{"formula": "RhPdAs", "sg": "P-62m", "case": "+2% uniaxial strain along [0001], other dimensions held", "xc": "r2SCAN", "electronic density of states near the Fermi level (within about 0.2 eV) [states/eV per atom]": 0.272, "strain energy [meV per atom]": 3.823, "uniaxial stress (tension positive) [GPa]": 4.263}
{"formula": "intermetallic Hf5RhIr4", "sg": "P4/mmm", "case": "at the lattice parameters of Hf5RhCo4", "xc": "r2SCAN", "electronic density of states near the Fermi level (within about 0.2 eV) [states/eV per atom]": 0.964}
{"formula": "niobium tin telluride Nb2SnTe6", "sg": "C2/m", "xc": "TM", "remark": "doubtful", "electronic density of states near the Fermi level (within about 0.2 eV) [states/eV per atom]": 0.535}
{"formula": "calcium copper zinc germanide CaCuZnGe2", "sg": "I-4m2", "xc": "r2SCAN", "electronic density of states near the Fermi level (within about 0.2 eV) [states/eV per atom]": 0.184, "G_H [GPa]": 49.11, "Young's modulus E in the Hill approximation [GPa]": 121.9, "c11 [GPa]": 156.7, "c12 [GPa]": 28.07, "c13 [GPa]": 43.10}
{"formula": "lanthanum silver zinc silicide LaAgZn2Si", "sg": "Imm2", "xc": "vdW-DF-cx", "electronic density of states near the Fermi level (within about 0.2 eV) [states/eV per atom]": 0.374}
{"formula": "intermetallic LaPtAu2", "sg": "C2/c", "xc": "r2SCAN+rVV10", "electronic density of states near the Fermi level (within about 0.2 eV) [states/eV per atom]": 0.372}
{"formula": "intermetallic CoPtAl2", "sg": "P2_1", "case": "-0.75% uniaxial strain parallel to [100]", "xc": "PBEsol", "electronic density of states near the Fermi level (within about 0.2 eV) [states/eV per atom]": 0.661, "degree of spin polarisation around E_F [%]": -18.16, "largest atomic spin magnetic moment [Bohr magnetons]": 0.540, "strain energy [meV per atom]": 0.491, "uniaxial stress (tension positive) [GPa]": -1.528}
{"formula": "intermetallic Ni2InCuSn4", "sg": "P-3m1", "case": "at the lattice parameters of Ni2PdCuSn4", "xc": "v2-sregTM", "electronic density of states near the Fermi level (within about 0.2 eV) [states/eV per atom]": 0.384}
{"formula": "GaKOS", "sg": "Pmm2", "case": "at the lattice parameters of KGaOSe", "xc": "r2SCAN+D4", "electronic density of states near the Fermi level (within about 0.2 eV) [states/eV per atom]": 0.079}
{"formula": "CrVO4 (chromium(III) vanadate)", "sg": "Cmmm", "xc": "BLYP", "remark": "doubtful", "electronic density of states near the Fermi level (within about 0.2 eV) [states/eV per atom]": 0.338, "degree of spin polarisation around E_F [%]": 98.48, "largest atomic spin magnetic moment [Bohr magnetons]": 2.301, "measured": "CrVO4 (Cmcm): ordered moment 2.1 μB (for Cr, 4.2 K)"}
{"formula": "Ir3Sn4", "sg": "C2/m", "case": "-2.4% uniaxial strain along [100]", "xc": "PBEsol", "electronic density of states near the Fermi level (within about 0.2 eV) [states/eV per atom]": 0.548, "strain energy [meV per atom]": 5.061, "uniaxial stress (tension positive) [GPa]": -3.398}
{"formula": "C2GaSiTi4", "sg": "P-6m2", "xc": "AM05", "electronic density of states near the Fermi level (within about 0.2 eV) [states/eV per atom]": 0.356}